A Si dangling bond (backed by three Si, a model of the Pb1 centre) near the interface of Si4O5N2 on Si(001) (1.1 Å into the Si from interface 2) was studied in HSE06 hybrid DFT (remark: one site in one model; this method failed its lab check), where its (0/-1) charge transition level above the VBM of amorphous Si$_4$O$_5$N$_2$ equals 3.34 eV and its trap level (0/-1) below E$_C$ of a-Si$_4$O$_5$N$_2$ equals 2.67 eV.